CHN5O3 (space group #9), ε_[001] = -2.4%, uniaxial | rVV10 (remark: doubtful) | electron effective mass m*: 8.57 m₀
MgB2Se4 (space group #87) | LMBJ | electron effective mass m*: 0.52 m₀
SnZnTl2Se4 (space group #121) | HSE12 | electron effective mass m*: 0.35 m₀
InTlF6 (space group R-3) | PBEsol | electron effective mass m*: 0.52 m₀